r2SCAN+U predicts that CuFeO5RaY [P4mm] has a size of the spin moment per copper atom with spin-orbit interaction included of 0.58 μ_B and a size of the spin moment per iron atom with spin-orbit interaction included of 3.71 μ_B.
r2SCAN predicts that SrLa2Au3 [Cmmm] has a formation enthalpy of -0.83 eV per atom.
r2SCAN gives KO6OsSb [Imma] a net spin moment of 0.22 μB per atom.
r2SCAN gives Ho2Re3Si5 [P4/mnc] a PDOS(E_F) of holmium 5d orbitals per eV per atom of Ho of 0.36, a PDOS(E_F) of rhenium 5d orbitals per eV per atom of Re of 0.64 and a PDOS(E_F) of silicon 3p orbitals per eV per atom of Si of 0.13.